DFT results

- Ca6O4SeS in P-3m1, neutral Ca vacancy (next to 3 O and 3 S), 36-atom cell: PBEsol computed maximum gap around the Fermi energy 1.426 eV, computed energy gap between occupied and unoccupied states 0.000 eV
- W3Ge2Si4 in Fmm2, #42, neutral Ge on the Si site (GeSi) (next to 5 Si and 5 W), 27-atom cell, from the pure elements: r2SCAN (remark: doubtful: it includes the strain energy of another functional's geometry) formation energy E_f 0.72 eV
- Bi3SbS3Te3 in Cm, #8: PBEsol bulk modulus K 26 GPa
- Au4NI in I-4m2: PET-MAD-S 1.6 (machine-learned potential) E_form 0.56 eV atom⁻¹
- InGa3Se4 in P3m1, Sb substituting for Se (site 3 of 4), under -1% of biaxial strain in the (0001) plane, 6.25% Sb: HSE06 (remark: doubtful) total magnetization of the cell 0.000 μB, maximum local spin moment 0.000 μB
- GeSb2Te4 in R-3m, (10-11) surface, 3.7 Å film: WC density of states N(E) averaged over approximately E_F ± 0.2 eV 0.494 states/eV per atom
- Fe2NiNO in I4mm: PET-OMat-S (machine-learned potential) (remark: doubtful: it relaxed to a cell whose proportions differ from the given one's by over 8%) lowest q = 0 optical phonon frequency ν_opt (minus sign if imaginary) 113.2 cm^-1
- Mg3Zn5O8 in Pm, #6: PBEsol a-axis length 7.639 Å, unit-cell edge length b 3.262 Å, c-axis lattice parameter 7.639 Å
- MgZn4S5 in I-4, #82: PBEsol+D3 reciprocal of the direction-averaged inverse hole effective mass 0.413 m₀
- LaAuO2 in R-3m, #166, Ni dopant on an Au site (NiAu), 14.3% Ni: PBEsol a-axis length 3.848 Å, c-axis lattice parameter 17.50 Å, average distance from the impurity site to the 2 nearest atoms 1.759 Å, ΔV/V (per-atom volumes) -1.471 %
- WMoS2Se2 in Pm, #6: GFN1-xTB (tight binding) (remark: doubtful: it relaxed to a cell whose proportions differ from the given one's by over 8%) electron effective mass m* 0.85 m₀
- In4Ga3AlN8 in P-4, #81, neutral Ga vacancy defect (VGa) (site 2 of 2), 32-atom cell, from the pure elements: PBEsol formation energy E_f 7.05 eV